First-principles data

Zr5Pd9P7 (space group Amm2) was studied in r²SCAN, where its theoretical band-gap energy equals 0.00 eV.

Within r2SCAN+rVV10, SrLaAuTe2S(130) surface (space group No. 63) (top layer Au, then S) is found to have a perpendicular relaxation of the outermost gold atoms away from the slab's central plane of -0.69 Å.

Within r2SCAN with HSE06 band edges, interstitial H (H_{i}) in Na2HfSi2O7 (space group No. 2) (at the chemical potential limit most favorable to the defect) is found to have a defect formation energy of the +1 charge state for EF at the valence band edge of -2.27 eV, a defect formation energy of the 0 charge state for EF at the valence band edge of 3.03 eV and a defect formation energy of the -1 charge state for EF at the valence band edge of 6.40 eV.

As measured, GeTe (R3m) has an electron affinity of 4.2 eV (2e+20 carriers per cm³, from Al-Al2O3-GeTe junction, tunnelling). The (11-20) surface of α-GeTe (space group R3m) (ending in GeTe over GeTe, from the bulk band edges) was studied in r2SCAN+rVV10, where its electron affinity equals 4.07 eV.

Within r²SCAN, diffusion of the Y_{Ge}-V_{Ge} complex in GeO2 (rutile, q = -5) (remark: The guest and the vacancy have formal charges of one sign, so they may repel, and be kept together only by the definition; this method missed its lab check) is found to have an Em in the (1 1 0) plane of 2.62 eV.

Within r2SCAN with HSE06 band edges, a Ge antisite on the Mg site (GeMg) in chalcopyrite MgGeAs2 is found to have a (+1/+2) CTL above the VBM of 0.76 eV, a (+1/+2) CTL below the CBM of 0.75 eV, a (0/+1) CTL above the VBM of 1.01 eV and a (0/+1) CTL below the CBM of 0.50 eV.

Within r²SCAN, the (001) surface of UCo2P2 (space group P4/nmm) (ending in half a plane of P over Co) is found to have an isotropic surface stress f (tensile positive) of 2.7 N/m.

The interchange of one Cu atom and one Mg atom in Cu3Mg2SbO6 (space group No. 167) (charge: 0) was studied in r²SCAN (remark: ends as another defect, in which an exchanged atom lies far from the site that it was given), where its energy cost of swapping two nearby atoms equals 2.72 eV.